Calculated properties

| Formula | System | Method | Remark | O K-edge NEXAFS onset shift referenced to the same atom without the defect [eV] | Centre-of-gravity shift of the O K-edge absorption spectrum with respect to the same atom in the defect-free cell [eV] |
|---|---|---|---|---|---|
| non-crystalline InGaZnO4 formed by cooling at 270 kelvin per picosecond | O atom (neighbours Zn at 1.94 Å (which has 4 O), Zn at 2.05 Å (4 O), In at 2.07 Å (5 O), Zn at 2.13 Å (4 O); 1.94 Å from the defect) at an O vacancy (charge +2; the missing O was bonded to 1 In, 1 Ga and 1 Zn; nearest metals Zn at 1.9 Å, In at 2.2 Å, Zn at 2.5 Å, Ga at 3.1 Å and Zn at 3.4 Å) | LAK with a full core hole on r2SCAN geometries | such values missed their lab check; a learned potential made the glass; includes a lasting rearrangement of the glass | 0.24 | 0.56 |